First-principles data

Calculations on the transition state of the gas-phase protolysis TaH3Cp2 + PH3 → TaH3(PH2)Cp + CpH (reaction path with spin multiplicity 1) with ωB97X-D3(BJ) yield an unsigned imaginary frequency ν$_{i}$ of 876 cm^-1 and a Hirshfeld partial charge summed over the first reactant's atoms of 0.04 e.